Calculated properties

At the HSE06 level, K3Au5In in Imma (r2SCAN structure, axes a < c < b) shows an average Fermi velocity of 5.86 ×10⁵ m/s.
According to PBEsol, A15 Nb3Si in Pm-3n (r2SCAN structure) (remark: the lattice has imaginary phonons at 295 K in one or more functionals) has an average Fermi velocity of 2.93 ×10⁵ m/s.
At the LAK level, LiMgAuSn in F-43m (r2SCAN structure) (remark: the lattice has imaginary phonons at 295 K in one or more functionals) shows an average Fermi velocity of 9.71 ×10⁵ m/s.
According to r2SCAN + SOC, TaReSi in Ima2 (r2SCAN structure, axes c < a < b) has an average Fermi velocity of 2.62 ×10⁵ m/s.
According to PBEsol, body-centered cubic Sr (r2SCAN structure) has an average Fermi velocity of 3.87 ×10⁵ m/s.
According to r2SCAN, YNiSi3 in Cmmm (r2SCAN structure, axes a < c < b) has an average Fermi velocity of 7.26 ×10⁵ m/s.
According to PBEsol, Zr2CS MAX phase in P63/mmc (r2SCAN structure) has an average Fermi velocity of 6.22 ×10⁵ m/s.
According to LAK, Li8Pb3 in R-3m (r2SCAN structure) has an average Fermi velocity of 8.34 ×10⁵ m/s.
At the LAK level, LaNiSn in Pnma (r2SCAN structure, axes b < c < a) shows an average Fermi velocity of 3.30 ×10⁵ m/s.
According to r2SCAN, tetragonal TiBe12 (r2SCAN structure) has an average Fermi velocity of 6.73 ×10⁵ m/s.
At the r2SCAN + SOC level, ZrB12 in Fm-3m (r2SCAN structure) shows an average Fermi velocity of 11.8 ×10⁵ m/s.
At the r2SCAN + SOC level, LiAu3 in Pm-3m (r2SCAN structure) shows an average Fermi velocity of 9.83 ×10⁵ m/s.
According to HSE06, ScCu4Sn in F-43m (r2SCAN structure) (remark: the lattice has imaginary phonons at 295 K in one or more functionals) has an average Fermi velocity of 4.89 ×10⁵ m/s.
At the r2SCAN level, Y5Ru2 in C2/c (r2SCAN structure, axes b < c < a) shows an average Fermi velocity of 2.24 ×10⁵ m/s.
At the r2SCAN level, Ca5Pt2 in C2/c (r2SCAN structure, axes b < c < a) shows an average Fermi velocity of 4.01 ×10⁵ m/s.
At the LAK level, LuPtAs in P63/mmc (r2SCAN structure) shows an average Fermi velocity of 6.91 ×10⁵ m/s.